First-principles data

We ran r²SCAN+rVV10 on GeBi2Sb2S7 (space group #164) (remark: doubtful) and found that its orientationally averaged effective hole mass (harmonic average) is 0.392 m_0.